Q: What does PBEsol+D3(BJ) give for CdZnSnPbAs4 (I-4) (remark: doubtful: it includes the strain energy of another functional's geometry)?
A: The formation energy from the elements is 0.0 eV per atom.

Task: estimate the MS1 result for a neutral Sb vacancy (site 3 of 4) in Zr3Pd4Sb4 (P1) (33-atom cell).
Answer: density of electronic states g(E) within roughly 0.4 eV on either side of the Fermi level 0.397 states/eV per atom

Task: estimate the r2SCAN+rVV10 result for Ga substituting for Si (next to 10 Ni) in CoNi7Si2Ge2 (Pm) (1 in 4).
Answer: density of electronic states g(E) within roughly 0.4 eV on either side of the Fermi level 0.458 states/eV per atom

Q: What does PBEsol give for rhenium replacing manganese in NbMnRu2 (P4/mmm) (1 out of 8)?
A: The density of electronic states g(E) within roughly 0.4 eV on either side of the Fermi level is 0.726 states/eV per atom, the spin polarization near the Fermi level is 12.29 %, the total spin magnetic moment of the cell is 26.45 μB and the largest atomic spin magnetic moment is 3.337 μB.

Task: estimate the SOGGA11 result for nickel replacing zinc in Zr3RuZn2 (P-3m1) (1 out of 12) (remark: doubtful: it includes the strain energy of another functional's geometry).
Answer: substitution energy -0.4 eV

Task: estimate the PBEsol+D3 result for a sheet of AsSeCl (C2/m) (2 layers).
Answer: ionization energy 5.7 eV

Q: What does PBEsol give for the (11-20) surface of NbMoRuC (P-6m2) (4.5 Å film)?
A: The calculated energy gap is 0.0 eV.

Q: What does mBEEF give for the (010) surface of CoPS (Pmn21) (8.7 Å film) (remark: doubtful: it includes the strain energy of another functional's geometry)?
A: The specific surface energy is 1.5 J/m2.

Q: What does PBEsol give for indium replacing palladium in Y4Pd2Ag (R-3m) (1 out of 8)?
A: The density of electronic states g(E) within roughly 0.4 eV on either side of the Fermi level is 0.852 states/eV per atom.

Q: What does vdW-DF2 give for HfTaV (P3m1)?
A: The density of electronic states g(E) within roughly 0.4 eV on either side of the Fermi level is 1.391 states/eV per atom, the spin polarization near the Fermi level is -7.18 % and the largest atomic spin magnetic moment is 0.458 μB.

Task: estimate the HSE06 result for Au6AgIn3 (P21/m).
Answer: density of electronic states g(E) within roughly 0.4 eV on either side of the Fermi level 0.250 states/eV per atom

Q: What does r2SCAN give for the (100) face of Ba2AgSbO6 (I4/m) (film 8.4 angstroms in thickness)?
A: The specific surface energy is 1.1 J/m2.

Task: estimate the rVV10 result for strontium replacing magnesium in MgVI4 (R-3m) (1 out of 4).
Answer: calculated largest energy gap near the Fermi level 1.248 eV and calculated ε(lowest unoccupied) − ε(highest occupied) 1.248 eV

Q: What does SCAN give for Si substituting for Sn in δ-AuSn (P63/mmc) (4.17% Si) (remark: doubtful)?
A: The density of electronic states g(E) within roughly 0.4 eV on either side of the Fermi level is 0.400 states/eV per atom.

Q: What does rVV10 give for sodium replacing tantalum (site 3 of 3) in tantalum(IV) selenide (TaSe2) (P-6m2) (1 out of 12)?
A: The substitution energy is 1.5 eV.

Q: What does PBEsol give for the (100) face of Sr2CdAs2 (Cmc21) (film 8.8 angstroms in thickness)?
A: The ionization energy is 3.8 eV.

Q: What does SCAN+rVV10 give for the (010) face of V2TaNbO8 (Immm) (film 9.8 angstroms in thickness)?
A: The magnetic moment is 0.3 μB per atom.

Q: What does r2SCAN give for a neutral zirconium antisite on the hafnium site in HfZr2CrN4 (I-4m2) (32 atoms/cell)?
A: The density of electronic states g(E) within roughly 0.4 eV on either side of the Fermi level is 0.321 states/eV per atom, the spin polarization near the Fermi level is 27.67 %, the total spin magnetic moment of the cell is 12.35 μB and the largest atomic spin magnetic moment is 2.909 μB.

Task: estimate the r2SCAN result for a neutral tungsten-site vacancy in WMoGe4 (Cmmm) (36 atoms/cell).
Answer: density of electronic states g(E) within roughly 0.4 eV on either side of the Fermi level 0.187 states/eV per atom

Task: estimate the r2SCAN+D4 result for P substituting for S in CuIn2AsS2 (I-4m2) (1 in 10).
Answer: substitution energy 1.4 eV

Q: What does MN15 give for Sr4SnO6 (R-3c)?
A: The calculated energy gap is 6.1 eV.

Task: estimate the r2SCAN+SOC result for Zr3TaSi2 (Fmm2).
Answer: density of electronic states g(E) within roughly 0.4 eV on either side of the Fermi level 0.430 states/eV per atom

Q: What does PET-OMAD-S (machine-learned potential) give for Y3Au2Zn3 (Cmcm)?
A: The compression modulus is 79 GPa.

Task: estimate the r2SCAN+D3(BJ)-ATM result for gallium replacing indium (site 2 of 2) in In3AlSb4 (I-42m) (1 out of 12).
Answer: substitution energy 0.1 eV